First-principles data

| crystal | symmetry | theory | result |
|---|---|---|---|
| AgCuAl2Te4 | I-4 | HSEsol | calculated smallest direct band-gap energy Eg,dir 2.13 eV; calculated band gap with SOC 1.91 eV; D_calc 5.41 g/cm^3; energy relative to the most stable decomposition products 5 meV atom⁻¹ |
| Sb2Se2S | R-3m | r2SCAN+D4 | work function difference ΔΦ between the two faces of a free-standing layer 0.00 eV |